Calculated properties

When O_i (q = 0) in MnZn4Te5 in Cm, No. 8 (30-atom host supercell) is calculated with DFT-PBE, the cell spin magnetic moment is 15 μB and the largest atomic spin magnetic moment is 4.261 μB.
When the lanthanum lutetium oxide (100) surface in Pnma, No. 62 (film 6.0 angstroms in thickness) is calculated with DFT-PBE, the ionization energy is 5.18 eV.